Computed values

1. H_i defect near the interface of nitrided SiO2 on the (11-20) face of 4H-SiC, 0.2 Å into the 4H-SiC from interface 1, bonded to 1 N at charge +1, bonded to 1 Si at charge -1: r2SCAN (remark: one site in one model; the same calculation in HSE06 missed its lab check) E_t − E_v (+1/-1), 4H-SiC 2.17 eV